Calculated properties

At the DFT (LDA) level, WFeIr2 (P4/mmm) (constrained to the NbFeIr2 lattice) shows a DOS within ~0.2 eV of EF of 0.665 states/eV per atom, a mean Fermi speed of 3.994 10⁵ m/s and a maximum local spin moment of 0.000 μB.

According to HISS+SOC, PtRhNiAl3 (P4mm) (uniaxial strain ε = +1.2% along [110]) has a DOS within ~0.2 eV of EF of 0.227 states/eV per atom, a strain-induced change in total energy of 1.410 meV/atom and a uniaxial stress (tension positive) of 2.905 GPa.

At the DFT-PBEsol level, CuAl2-type Ta2Ni shows a DOS within ~0.2 eV of EF of 0.977 states/eV per atom.

According to DFT-PBEsol, Cu2HfP2 (P-3m1) (biaxially strained by -1.5% in the (0001) plane, cell otherwise fixed) has a DOS within ~0.2 eV of EF of 0.134 states/eV per atom, a strain-induced change in total energy of 7.653 meV/atom and an average of the two in-plane principal stresses (tension taken as positive) of -5.693 GPa.